HSE06+SOC run on interface of In0.75Al0.0625Ga0.1875P with In0.1875Al0.75Ga0.0625As, coherently strained to (001)-oriented GaAs finished: electron barrier from In0.75Al0.0625Ga0.1875P into In0.1875Al0.75Ga0.0625As = 0.210 eV, hole barrier from In0.75Al0.0625Ga0.1875P into In0.1875Al0.75Ga0.0625As = -0.076 eV, calculated bandgap of In0.75Al0.0625Ga0.1875P = 1.706 eV, calculated bandgap of In0.1875Al0.75Ga0.0625As = 1.840 eV